DFT results

With DFT-LDA, we obtain for YPdSn [P-62m] a density of states within about 0.4 eV of the Fermi level of 0.413 states/eV per atom. With HSE06+D3(BJ), we obtain for TaVMo2S6Se2 [Pm] a net magnetic moment of 0.16 μB/atom. Calculations on Ru substituting for Co (next to 4 Co and 8 Pt) in Co2Pt2PdNi [P4mm] (12.5% Ru) with MS1 yield a density of states within about 0.4 eV of the Fermi level of 0.738 states/eV per atom, a spin polarisation near the Fermi level of -38.95 %, a net spin moment of the cell of 20.79 μB and a largest spin moment on one atom of 2.132 μB. Calculations on a slab model of the (010) surface of Mg5Rh6Bi (parent-cubic {110} orientation, with a thickness of about 13 Å) with MGGAC yield a density of states within about 0.2 eV of the Fermi level of 0.403 states/eV per atom. With HSE12s, we obtain for a (100)-oriented RuRhNi2 surface [I-4m2] (7.2 Å thick film) (remark: doubtful: it includes the strain energy of another functional's geometry) a surface energy of 2.73 J/m2. With HSEsol, we obtain for a (100)-oriented Hf6MoAl surface [I4/mmm] (11.3 Å thick film) a density of states within about 0.2 eV of the Fermi level of 0.643 states/eV per atom. Calculations on a sheet of LuHCl with HSE06 hybrid DFT (remark: doubtful) yield a work function of 2.88 eV. With vdW-DF-C09, we obtain for a (110)-oriented zircon-type HfSiO4 surface (7.0 Å thick film) an ionization energy of 7.80 eV. With HSE06 hybrid DFT, we obtain for a (100) film of Ta3V2C5 (about 9 Å thick ({211} on the underlying cubic axes), with W for the outermost Ta) a work function of 4.36 eV. With HSE06 hybrid DFT, we obtain for a vanadium-on-Cd substitution in chalcopyrite CdGeP2 [I-42d] (25% V doping) a computed gap between filled and empty levels of 0.979 eV, a net spin moment of the cell of 3 μB and a largest spin moment on one atom of 2.421 μB. Calculations on BaPdAg2 [R-3m] with DFT (PBEsol) yield a formation energy of -0.21 eV/atom. With DFT-LDA, we obtain for the (010) surface of Sc3AsTe3 [P21/m] (7.9 Å film) an electron affinity of 4.66 eV. Calculations on TaNb3As2P2 [Cm] with DFT (PBEsol) yield a formation energy of -0.89 eV/atom. With BLYP, we obtain for a (101)-oriented VMo4GeSi2 surface [I4/mcm] (8.6 Å thick film) (remark: doubtful: it includes the strain energy of another functional's geometry) a surface energy of 1.42 J/m2. Calculations on the (001) surface of MnNi2 [I41/amd] (16.2 Å film) with HSE06 hybrid DFT yield a density of states within about 0.2 eV of the Fermi level of 0.236 states/eV per atom, a spin polarisation near the Fermi level of -9.21 % and a largest spin moment on one atom of 4.137 μB. With HSE06 hybrid DFT, we obtain for Zn_Cd (site 4 of 4) in Cd4HgSeTe4 [P1] (1-in-12 replacement) a computed widest gap near the Fermi level of 1.067 eV and a computed gap between filled and empty levels of 1.067 eV. With HSE06 hybrid DFT, we obtain for perovskite CaPbO3 a computed band gap of 1.76 eV. Calculations on neutral V_Au in Hf5Fe2Au [I4/mcm] (32 atoms per supercell, pure elements as reference) with DFT (PBEsol) yield a formation energy of 2.71 eV. Calculations on neutral Ti_Ba in Ba2TiRuO6 [P4/mmm] (30 atoms per supercell, pure elements as reference) with r2SCAN meta-GGA yield a formation energy of 2.22 eV. Calculations on neutral V_Si (site 2 of 3) in La2Ni3AgSi4 [P-4m2] (30-atom supercell) with r2SCAN meta-GGA yield a mean outward shift of the defect site's first shell of neighbours of 0.055 Å and a largest shift of a host atom of 0.126 Å. Calculations on Mg_Tl in ScTlIn2Cl6 [R3] (1-in-4 replacement) with DFT-LDA yield a net spin moment of the cell of 1 μB and a largest spin moment on one atom of 0.375 μB. With PET-OMat-S (machine-learned potential), we obtain for Pt4NiCu4 [I4/mmm] a formation energy of -0.10 eV/atom. With DFT (PBEsol), we obtain for Pd_Au (site 3 of 3) in La2Au4CuGa3 [P-4m2] (5% Pd doping) a density of states within about 0.4 eV of the Fermi level of 0.555 states/eV per atom. Calculations on neutral V_Se in HgZnSe2 [P-4m2] (32 atoms per supercell, pure elements as reference) with HSE06 hybrid DFT yield a formation energy of 1.95 eV. With HISS, we obtain for a (10-11)-oriented Ta6Mo surface [R-3] (8.2 Å thick film) a density of states within about 0.2 eV of the Fermi level of 0.789 states/eV per atom. With HISS, we obtain for a two-dimensional structure of VSn3SSe7 [Pm] (1 ML) (remark: doubtful: this k-mesh is coarse for a metal) an electron affinity of 6.05 eV. Calculations on Ga substituting for Sn (site 1 of 2) in Au4Ag5InSn2 [P3m1] (1 in 8) with WC (remark: doubtful: it includes the strain energy of another functional's geometry) yield a substitution energy of -0.42 eV. Calculations on Hf2NbIr9 [P-3m1] with revTPSS (remark: doubtful: it includes the strain energy of another functional's geometry) yield an energy of mixing from NbIr3 and HfIr3 in the Pm-3m structure of -13.31 meV/atom. Calculations on a neutral Mo vacancy (site 1 of 3) in WMo5N6 [R32] (48-atom cell) with TASK yield a density of states within about 0.4 eV of the Fermi level of 0.466 states/eV per atom. With DFT (PBEsol), we obtain for neutral Li_i in GeSi11 [C222] (24-atom supercell, Ge-rich conditions) a formation energy of 0.11 eV. With PBEsol+DMFT, we obtain for VB [P21/m] a largest lasting moment of a d shell in the paramagnet of 0.054 μB, a largest instantaneous moment of a d shell of 1.765 μB and a mass enhancement of the quasiparticles of 1.178. With LAK, we obtain for Ba2ZnSeO6 [Fm-3m] (remark: doubtful: it includes the strain energy of another functional's geometry) a formation energy of -1.99 eV/atom.